First-principles data

Calculations on tetragonal LaAuGa$_6$ [P4/mmm] with r²SCAN yield a lowest optical phonon at the zone centre (negative if imaginary) of 49.72 cm⁻¹.
Calculations on orthorhombic W$_2$Ta [Cmmm] with r²SCAN yield a lowest optical phonon at the zone centre (negative if imaginary) of 121.2 cm⁻¹.